DFT results

At the r²SCAN level, an In atom (bonded to 5 O; 3.95 Å from the defect) at an O vacancy (charge +2; the missing O was bonded to 2 In, 1 Ga and 1 Zn; nearest metals Zn at 2.3 Å, Ga at 2.3 Å, In at 2.4 Å, In at 2.4 Å and Zn at 3.7 Å) in a-InGaZnO4 cooled at a rate of 3 × 10¹² K/s (remark: such values missed their lab check, which had only other elements; a learned potential made the glass; the sign means little, as η is near 1) shows a quadrupole coupling C_Q of ¹¹⁵In of 208 MHz and a field-gradient asymmetry η of 0.95. At the LAK on r2SCAN geometries level, an In atom (bonded to 5 O; 3.85 Å from the defect) at an O vacancy holding one H (charge -1; as H on metal; the missing O was bonded to 1 In and 3 Zn; nearest metals In at 1.6 Å, Zn at 2.0 Å, Zn at 2.0 Å, Zn at 2.2 Å and Zn at 3.1 Å) in In-Ga-Zn oxide (amorphous, 2:1:3 metal atomic ratio) (remark: such values missed their lab check, which had only other elements; a learned potential made the glass; it may ionize in a larger cell; metals trap two of the electrons, and in HSE06 such forms are almost never as stable as charge +1) shows a quadrupole coupling C_Q of ¹¹⁵In of 126 MHz. At the LAK on r2SCAN geometries level, an In atom (bonded to 6 O; 3.90 Å from the defect) at an O vacancy holding one H (charge -1; as H on metal; the missing O was bonded to 1 In and 2 Ga; nearest metals Ga at 1.6 Å, In at 1.7 Å, Ga at 2.1 Å, In at 3.5 Å and In at 3.6 Å) in In-Ga-Zn oxide (amorphous, 4:1:1 metal atomic ratio) (remark: such values missed their lab check, which had only other elements; a learned potential made the glass; it may ionize in a larger cell; metals trap two of the electrons, and in HSE06 such forms are almost never as stable as charge +1) shows a quadrupole coupling C_Q of ¹¹⁵In of -212 MHz. At the HSE06 on r2SCAN geometries level, an In atom (bonded to 6 O at 2.12 to 2.29 Å) in amorphous In2O3 (defect-free, quenched sample 6) (remark: such values missed their lab check, which had only other elements; a learned potential made the glass; the sign means little, as η is near 1) shows a quadrupole coupling C_Q of ¹¹⁵In of 163 MHz.